crystal & space group & system & functional & remark & result \\
\hline
Ag$_{2}$CoY$_{8}$ & #12 & - & r²SCAN & - & density of states within about 0.4 eV of the Fermi energy 0.871 states/eV per atom \\
Sc4PtAuAg6 & I4mm & - & PBEsol & - & density of states within about 0.4 eV of the Fermi energy 0.421 states/eV per atom \\
Ba2RuFeO6 & I4/mmm & - & SOGGA & - & density of states within about 0.4 eV of the Fermi energy 0.534 states/eV per atom; spin polarisation in the vicinity of the Fermi level 45.48 %; max. atomic spin moment m$_{s}$ 3.735 Bohr magnetons \\
Ge$_{3}$La$_{4}$N$_{2}$SnY$_{4}$ & #38 & - & PBEsol & - & density of states within about 0.4 eV of the Fermi energy 0.622 states/eV per atom \\
Cd$_{5}$FeY & #123 & +1.6% biaxial strain in the (110) plane & r²SCAN & not the ground state & density of states within about 0.4 eV of the Fermi energy 0.639 states/eV per atom; max. atomic spin moment m$_{s}$ 2.873 Bohr magnetons \\
Sc8AsP3Te4 & R-3m & on the lattice of Sc8AsP3Se4 & HISS & - & density of states within about 0.4 eV of the Fermi energy 0.293 states/eV per atom \\
C$_{2}$In$_{12}$NP$_{3}$ & #1 & +1.2% biaxial strain in the (001) plane & HSE06 & - & density of states within about 0.4 eV of the Fermi energy 0.217 states/eV per atom; E$_{strained}$ − E$_{unstrained}$ 1.517 meV/atom; mean in-plane stress (negative in compression) 1.016 GPa \\
GeSiTa$_{4}$V$_{6}$ & #164 & +2% biaxial strain in the (0001) plane, other dimensions held & PBEsol & - & density of states within about 0.4 eV of the Fermi energy 1.111 states/eV per atom; E$_{strained}$ − E$_{unstrained}$ 15.33 meV/atom; mean in-plane stress (negative in compression) 8.015 GPa \\